DFT results

- TiTa2Ge2 [P4/mbm]: PET-MAD-S 1.6 (machine-learned potential) volume per atom 16 Å3/atom